We ran r²SCAN on Cs2CrSe2 in Immm and found that its density is 4.65 g/cm³, its energy above competing phases is -14 meV/atom and its cohesive energy is 3.10 eV/atom.